First-principles data

With BLYP, we obtain for the neutral indium vacancy in AlInMgO₄ (Imma) (28-atom supercell, referenced to the pure elements) (remark: doubtful: it includes the strain energy of another functional's geometry) a formation energy of 6.63 eV.

With PBEsol+D3, we obtain for the (111) surface of vacancy-ordered double perovskite Cs2TeCl6 (Fm-3m) (12.1 Å film) an ionization potential of 6.24 eV.

Calculations on NbSSe (P-3m1) with PBE+D3(BJ) yield a lattice constant a of 3.367 Å, a lattice constant c of 12.19 Å, a density of 5.659 g/cm³, a mean distance to the nearest neighbour of 2.505 Å and a mean spacing of the layers of 6.094 Å.

Calculations on a neutral Sn vacancy (site 1 of 2) in Sn4Ge2HfSiO16 (Fmmm) (24-atom cell) with DFT (PBEsol) yield a net spin moment of the cell of 4 μB and a largest spin moment on one atom of 0.461 μB.

Calculations on a PtCoFe₂(001) slab (Cmcm) (6.1 Å thick film) with DFT (r2SCAN) (remark: doubtful: it includes the strain energy of another functional's geometry) yield a surface energy of 1.72 J/m².

With DFT-LDA, we obtain for a 2D slab of germanium disulphide (P4₂/nmc) (2-layer) an ionization potential of 5.41 eV.

With DFT (PBE), we obtain for a NiPtSi₂(100) slab (Pmn2₁) (5.3 Å thick film) a surface energy of 1.53 J/m².

With DFT-LDA, we obtain for an iodine substitutional on sulfur in Pt₂STe₂Se (P3m1) (1 of 4 replaced) a density of states within about 0.4 eV of the Fermi level of 0.357 states/eV per atom.